Computed values

According to MACE-MPA-0 (machine-learned potential), chalcopyrite SnCdSb2 has a formation energy from the elements of -0.04 eV per atom.

At the r²SCAN+D4 level, ordered GaP0.4Sb0.6 [#44] shows a formation energy from the elements of -0.29 eV per atom.

According to PBEsol+D3, CdHg2ZnTe4 [Pmm2] has a formation energy from the elements of -0.15 eV per atom.

At the MACE-MPA-0 (machine-learned potential) level, α-Pt2Si (remark: doubtful) shows a formation energy from the elements of -0.73 eV per atom. When it is measured, the formation enthalpy is -0.737 eV/atom (298 K).

At the DFT (r2SCAN) level, MgAuAgIn [F-43m] shows a formation energy from the elements of -0.30 eV per atom.

At the PET-OMat-S (machine-learned potential) level, Sn2PtCuSr [#119] shows a formation energy from the elements of -0.51 eV per atom.

At the DFT-PBEsol level, MgNaSb [#129] shows a formation energy from the elements of -0.51 eV per atom.

At the MS-PBEl level, Be6ZnS2Se5 [R3m] (remark: doubtful: it includes the strain energy of another functional's geometry) shows a formation energy from the elements of -0.85 eV per atom.

According to DFT (r2SCAN), LiAgCl2 [I-42d] has a formation energy from the elements of -1.33 eV per atom.

At the OFR2 level, Zn2CuBa [#160] shows a formation energy from the elements of -0.18 eV per atom.

At the DFT (LDA) level, In8P7As [R3m] (remark: doubtful: it includes the strain energy of another functional's geometry) shows a formation energy from the elements of -0.20 eV per atom.

According to r²SCAN+SOC, Al9NbTaHf [#42] has a formation energy from the elements of -0.42 eV per atom.

At the OFR2 level, PtPdTa10 [#12] (remark: doubtful: it includes the strain energy of another functional's geometry) shows a formation energy from the elements of -0.16 eV per atom.

At the DFT-PBEsol level, GaAg3La [#107] shows a formation energy from the elements of -0.27 eV per atom.

At the WC level, Zr2Ti2PbGa [I4mm] (remark: doubtful: it includes the strain energy of another functional's geometry) shows a formation energy from the elements of -0.34 eV per atom.

According to MACE-MPA-0 (machine-learned potential), SrGe4O9 [#5] has a formation energy from the elements of -2.07 eV per atom.

At the PET-OMAD-S (machine-learned potential) level, Ga3BP4 [#115] shows a formation energy from the elements of -0.26 eV per atom.

According to DFT-PBEsol, SrBaRbO6I [#146] has a formation energy from the elements of -1.77 eV per atom.

According to DFT (LDA), ordered CaI1.25Cl0.75 [#8] (remark: doubtful: it includes the strain energy of another functional's geometry) has a formation energy from the elements of -2.19 eV per atom.

According to vdW-DF3-opt1, RbCsTeF6 [#143] (remark: doubtful: it relaxed to a cell whose proportions differ from the given one's by over 8%) has a formation energy from the elements of -2.55 eV per atom.

According to hybrid DFT (HSE06), Mo4ZnGeC2 [P-6m2] (remark: doubtful: it includes the strain energy of another functional's geometry) has a formation energy from the elements of -0.05 eV per atom.

At the PET-OMat-S (machine-learned potential) level, CuIrCa2N2 [#47] shows a formation energy from the elements of -0.62 eV per atom.

At the hybrid DFT (HSE06) level, NaScSe2 [P-3m1] shows a formation energy from the elements of -1.79 eV per atom.

According to MACE-MPA-0 (machine-learned potential), Nb6CN2 [#162] has a formation energy from the elements of -0.73 eV per atom.